First-principles data

PBEsol gives the (11-20) surface of Ca2AsI (R-3m) (4.3 Å film) an E_vac − E_VBM of 4.03 eV.